DFT-PBEsol predicts that the (11-20) surface of Al2NP in R3m (5.2 Å film) has a surface energy σ of 0.89 J/m2.